Calculated properties

formula, symmetry, system, functional, remark, result
VPt3S4Se4, "Pm, monoclinic", -, r2SCAN-L, -, theoretical band gap 0.23 eV
In7As4Sb3, "R3, rhombohedral", "tin on the arsenic site (site 2 of 2), 1 in 8", DFT (r2SCAN), -, theoretical gap between filled and empty levels 0.000 eV
SrCu3Ge2, C2/m, -, WC, doubtful: it includes the strain energy of another functional's geometry, energy of formation -0.29 eV per atom
Cu7Zn2, "P-62m, hexagonal", -, MACE-MPA-0 (machine-learned potential), -, volume 12.5 Å³ per atom
BeZnS2, -, "thin film exposing the (11-20) face, about 7 Å thick ({110} on the underlying cubic axes), with O for the outermost S", HSE03, -, electron affinity 2.93 eV
NiCl2, P63mc, -, rVV10, -, net moment 0.67 μB per atom
RhAl3, "P42/mnm, tetragonal", "neutral rhodium-on-aluminum antisite defect (8-fold site), 32-atom cell", rev-vdW-DF2, -, density of states within about 0.4 eV of the Fermi level 0.232 states/eV per atom
AgCl, "R3m, rhombohedral", "sulfur on the chlorine site (site 2 of 3), 1 in 12", DFT (r2SCAN), -, lattice constant a 4.186 Å; lattice constant c 31.25 Å; mean distance from the doped site to its 4 nearest neighbours 2.389 Å; change in volume per atom -1.800 %
FeBi2O6, "P42/mnm, tetragonal", "silicon on the bismuth site, 1 in 8", PBEsol+DMFT, -, largest lasting moment of a d shell in the paramagnet 4.677 μB; largest instantaneous moment of a d shell 4.710 μB
(11-20) PdNiIn3 surface, "P-3m1, trigonal", 8.9 Å film, HSE12s, doubtful: it includes the strain energy of another functional's geometry, surface energy 0.97 J/m²
Ta3NbC2N2, "P-6m2, hexagonal", "neutral vacant niobium site, 32-atom cell", DFT (r2SCAN), -, mean outward shift of the defect site's first shell of neighbours 0.128 Å; largest shift of a host atom 0.150 Å
(100) Pt2PdB surface, "Cmcm, orthorhombic", 6.7 Å film, DFT (r2SCAN), -, surface energy 1.59 J/m²